When K2Hg3Pb2S8 (C2) is calculated with GGA-PBEsol, the ⟨dNN⟩ (Pb site, 4-fold coordination) is 2.508 Å.
When PbSi5C5Sn (Cm, #8) is calculated with GGA-PBEsol, the ⟨dNN⟩ (Pb site, 4-fold coordination) is 2.801 Å.
When Sn6PbSi3 (Cm) is calculated with r2SCAN meta-GGA, the ⟨dNN⟩ (Pb site, 4-fold coordination) is 2.800 Å.